LiSbF2Br2 in Pmn21
functional: rSCAN
remark: doubtful: it includes the strain energy of another functional's geometry
E_form: -1.85 eV atom⁻¹

GaInSe2 in P63mc, sheet, 2 monolayers
functional: PBE+D3
remark: doubtful
conduction band minimum below the vacuum level: 4.35 eV

pyrite-type CdS2 in Pa-3
functional: PBE0
calculated largest gap near EF: 2.945 eV
calculated HOMO-LUMO energy gap ΔEHL: 2.945 eV

α-NiS in P63/mmc
functional: PBE
electronic density of states near the Fermi level (within about 0.2 eV): 0.629 states/eV per atom
mean carrier speed at the Fermi energy: 3.491 10⁵ m/s